* monoclinic SrSe2 in C2/c, #15: PBEsol E_form -1.35 eV per atom
* monoclinic MgGeAl2In2O8 in Cm, #8: GAM (remark: doubtful: it includes the strain energy of another functional's geometry) E_form -1.64 eV per atom
* WCo4Al5 in P4/mmm: r2SCAN+rVV10 E_form -0.41 eV per atom
* orthorhombic ordered MnGa0.25Al0.75 in Pmmm, #47, ferromagnetic: r2SCAN E_form -0.29 eV per atom
* Zr4C2TeSe in P-6m2: N12 E_form -1.10 eV per atom
* rhombohedral CdBaS2O8 in R-3, #148: MS-PBEl (remark: doubtful: it includes the strain energy of another functional's geometry) E_form -1.76 eV per atom
* hexagonal Ga2CuSiO6 in P-6m2, #187: PBEsol (remark: doubtful: it includes the strain energy of another functional's geometry) E_form -1.62 eV per atom
* cubic Co2Mn in Fd-3m, #227: PBEsol E_form 0.13 eV per atom
* orthorhombic GaAlZr6N2 in Amm2, #38: SevenNet-0 (machine-learned potential) E_form -1.01 eV per atom
* orthorhombic Pb8Se5STe2 in F222, #22: r2SCAN E_form -0.62 eV per atom
* cubic AlAg2NaBr6 in Fm-3m, #225: HSE06 E_form -0.79 eV per atom
* Eu3Sn2Se2Te3 in C2/m: MS-PBEl (remark: doubtful: it includes the strain energy of another functional's geometry) E_form -1.22 eV per atom